Calculated properties

Na₃HfV₂S₆ in C2/m | r2SCAN | hafnium electric field gradient (Vzz): 7.09 ×10²¹ V/m² | η of the EFG at Hf: 0.15 | absolute value of the nuclear quadrupole coupling constant of hafnium: 577 MHz | maximum hafnium nuclear quadrupole resonance (NQR) frequency: 123 MHz | vanadium electric field gradient (Vzz): -4.68 ×10²¹ V/m² | η of the EFG at V: 0.55
NiBO₃ in R-3c | r²SCAN+U | nickel electric field gradient (Vzz): -0.51 ×10²¹ V/m² | η of the EFG at Ni: 0.00 | absolute value of the nuclear quadrupole coupling constant of nickel: 1.99 MHz | maximum nickel nuclear quadrupole resonance (NQR) frequency: 0.995 MHz | boron electric field gradient (Vzz): 2.76 ×10²¹ V/m² | η of the EFG at B: 0.00
YbMnO₄ in I4₁/amd | r²SCAN+U | manganese electric field gradient (Vzz): -3.02 ×10²¹ V/m² | η of the EFG at Mn: 0.00 | absolute value of the nuclear quadrupole coupling constant of manganese: 24.1 MHz | maximum manganese nuclear quadrupole resonance (NQR) frequency: 7.23 MHz | oxygen electric field gradient (Vzz): 7.90 ×10²¹ V/m² | η of the EFG at O: 0.25
CaPdPtGa₂ in P4/nmm | r2SCAN | calcium electric field gradient (Vzz): 1.63 ×10²¹ V/m² | η of the EFG at Ca: 0.00 | absolute value of the nuclear quadrupole coupling constant of calcium: 1.61 MHz | maximum calcium nuclear quadrupole resonance (NQR) frequency: 0.346 MHz | palladium electric field gradient (Vzz): 5.05 ×10²¹ V/m² | η of the EFG at Pd: 0.00
ordered FrCd₀.₅Zn₁.₅F₆ in R-3m | r2SCAN | francium electric field gradient (Vzz): -1.69 ×10²¹ V/m² | η of the EFG at Fr: 0.00 | cadmium electric field gradient (Vzz): 2.00 ×10²¹ V/m² | η of the EFG at Cd: 0.00 | zinc electric field gradient (Vzz): -0.70 ×10²¹ V/m² | η of the EFG at Zn: 0.27
Sr₂Cu₆Sb₅ in I4/mmm | r2SCAN | strontium electric field gradient (Vzz): 0.15 ×10²¹ V/m² | η of the EFG at Sr: 0.00 | absolute value of the nuclear quadrupole coupling constant of strontium: 1.09 MHz | maximum strontium nuclear quadrupole resonance (NQR) frequency: 0.182 MHz
Rb₂LiAlAs₂ in Ibam | r²SCAN+rVV10 | arsenic electric field gradient (Vzz): -6.68 ×10²¹ V/m² | η of the EFG at As: 0.02 | absolute value of the nuclear quadrupole coupling constant of arsenic: 50.3 MHz | maximum arsenic nuclear quadrupole resonance (NQR) frequency: 25.1 MHz
SrCr3(P2O7)2 in P21/c | r²SCAN+U | strontium electric field gradient (Vzz): 9.56 ×10²¹ V/m² | η of the EFG at Sr: 0.58 | absolute value of the nuclear quadrupole coupling constant of strontium: 70.5 MHz | maximum strontium nuclear quadrupole resonance (NQR) frequency: 11.4 MHz